Computed values

compound & theory & remark & result \\
\hline
fcc cobalt (110)/cubic rubidium hexachlorostannate (110) junction, coincidence cell 3 & r2SCAN+rVV10 & this method failed a lab check: work of separation & ideal work of separation 1.23 J/m2 \\
cubic cadmium telluride (100)/tetragonal Ag$_2$BaGeS$_4$ (001) junction, coincidence cell 2 & r2SCAN+rVV10 & - & ideal work of separation 0.687 J/m2; shortest interfacial contact distance 2.69 angstrom; interface dipole barrier 0.132 eV \\
hexagonal zinc oxide (0001)B/hexagonal tungsten disulfide (0001) junction, coincidence cell 2 & r2SCAN+rVV10 & - & ideal work of separation 0.624 J/m2; shortest interfacial contact distance 2.63 angstrom; interface dipole barrier 0.194 eV \\
tetragonal Ca$_4$Sb$_2$O (001)/hexagonal zinc oxide (10$\bar{1}$0) junction & r2SCAN+rVV10 & - & ideal work of separation 1.18 J/m2; shortest interfacial contact distance 2.22 angstrom; interface dipole barrier -0.444 eV \\